At the DFT-r2SCAN level, WCo2Be (Fm-3m, cubic) shows an incompressibility of 247 GPa.

According to DFT-r2SCAN, CoScO3 perovskite has a formation enthalpy of -2.56 eV/atom.

At the DFT-r2SCAN level, the (111) face of Cr2B (I4/mcm, tetragonal) (spin polarization neglected) shows a work function of 4.40 eV. Experiment gives Cr2B (phase not stated) a work function of 2.58 eV (298 K).

According to DFT-PBEsol, the (112) face of CuAu-type NbIr has a work function of 4.02 eV.

According to r²SCAN+rVV10, the (001) face of CrTe3O12 (P21, monoclinic) has an ionization potential (semilocal DFT) of 9.21 eV and a semilocal EA of 7.38 eV.

According to DFT-r2SCAN, 2-MnP4 (P-1, triclinic) has a formation enthalpy of -0.35 eV/atom.

At the r²SCAN, with faces that a learned potential relaxed and DFT didn't level, Er3Zn4Si4 (P-3m1, trigonal) shows an energy of formation of a 5 nm nanocrystal based on surface slabs optimised with an ML potential instead of DFT of -0.354 eV/atom.

According to r²SCAN+rVV10, Rb2NaBi (P63/mmc, hexagonal) has a crystal density of 3.93 g cm⁻³, an E_compound − E_competing phases of -12 meV/atom and a cohesive energy per atom of 1.84 eV/atom.